First-principles data

Within PBEsol ΔSCF on r²SCAN+rVV10 geometries, a surface Ta atom (bonded to 5 N, and to C of the adsorbate; 0.5 Å below the adsorbate-free surface's top heavy atom; one of 2 alike) beside intact adsorbed pyrrole on distorted, bare (100) slab of cubic TaN (surface coverage 0.65 nm⁻²) (remark: its lab check passed, but had no case like this; the thin slab distorts; the surface is metastable, as it has a lower form; the slab is probably too thin, so it may be 0.4 eV off) is found to have a Ta 4f7/2 BE shift from the substrate signal of -0.36 eV.

Within PBEsol ΔSCF on r²SCAN+rVV10 geometries, a Ta atom (in C8H24N4Ta; bonded to 4 N, and to 2 O of the surface) of the adsorbed product of the step O-H* + Ta(NMe2)5 → O-Ta(NMe2)4* + HNMe2 on amorphous Ta2O5 with 4.7 OH per nm² (coverage 0.79 per nm²) (remark: not checked against measurements; one small patch, and a learned potential made the glass; the surface is metastable, as it has a lower form; the product may have lower forms; less sure for a transition metal in a compound) is found to have a Ta 4f7/2 core-level binding-energy shift relative to Ta with 5 N neighbours in gaseous PDMAT of -0.08 eV.

Within r²SCAN ΔSCF on r²SCAN+rVV10 geometries, a Ta atom (in C8H21N3Ta; bonded to 3 N, and to N of the surface) of the adsorbed product of the step N-Ta(NtBu)(NEt2)2* + NH3 → N-Ta(NtBu)(NH2)(NEt2)* + HNEt2 (earlier: Ta(NtBu)(NEt2)3 binds at N-H and loses NEt2 as HNEt2) on β-Si₃N₄ (0001) with surface densities of 6.0 nm⁻² for NH₂ and 6.0 nm⁻² for NH (surface coverage 0.67 nm⁻²) (remark: not checked against measurements; the product may have lower forms; less sure for a transition metal in a compound) is found to have a core-level Ta 4f7/2 binding-energy shift (relative to Ta bonded to 4 N in gaseous Ta(NtBu)(NEt2)3) of -0.41 eV, an initial-state part of the Ta 4f7/2 shift (relative to Ta bonded to 4 N in gaseous Ta(NtBu)(NEt2)3) of 0.20 eV and a final-state (screening) part of the Ta 4f7/2 shift (relative to Ta bonded to 4 N in gaseous Ta(NtBu)(NEt2)3) of -0.61 eV.

Within r²SCAN ΔSCF on r²SCAN+rVV10 geometries, a Ta atom (in C12H29N3Ta; bonded to 3 N, and to 2 O of the surface) of the adsorbed product of the step O-H* + Ta(NtBu)(NEt2)3 → O-Ta(NtBu)(NEt2)2* + HNEt2 on hydroxyl-covered monoclinic ZrO₂(-111) with a bridging OH density of 4.5 × 10¹⁴ cm⁻² (surface coverage 0.75 nm⁻²) (remark: not checked against measurements; the product may have lower forms; less sure for a transition metal in a compound) is found to have a core-level Ta 4f7/2 binding-energy shift (relative to Ta bonded to 4 N in gaseous Ta(NtBu)(NEt2)3) of 0.49 eV, an initial-state part of the Ta 4f7/2 shift (relative to Ta bonded to 4 N in gaseous Ta(NtBu)(NEt2)3) of 1.50 eV and a final-state (screening) part of the Ta 4f7/2 shift (relative to Ta bonded to 4 N in gaseous Ta(NtBu)(NEt2)3) of -1.01 eV.